compound & system & method & remark & ¹⁷O QCC (C_Q) [MHz] \\
\hline
a-InGaZnO$_4$ obtained at a quenching rate of 270 K ps⁻¹ & O atom (bonded to 1 Ga and 2 Zn; to 1 In, 1 Ga and 2 Zn without the defect; 2.70 Å from the defect) at interstitial H (charge -1; as a hydroxyl; nearest metals Ga at 2.5 Å, Ga at 2.6 Å, Zn at 2.6 Å, Ga at 2.8 Å and Zn at 2.9 Å) & HSE06 on r2SCAN geometries & such values missed their lab check; a learned potential made the glass; it may ionize in a larger cell; metals trap two of the electrons, and in HSE06 such forms are almost never as stable as charge +1 & -3.50 \\